Computed values

Task: estimate the MACE-MPA-0 (machine-learned potential) result for Ti_Nb (q = 0) in TiNbCN (P4/mmm) (32-atom cell, from the pure elements).
Answer: ΔEf -1.04 eV